DFT results

Rb2PdH2 (I4/mmm, No. 139), (001) surface plane, 12.7 Å film | r²SCAN | conduction band minimum below the vacuum level 0.41 eV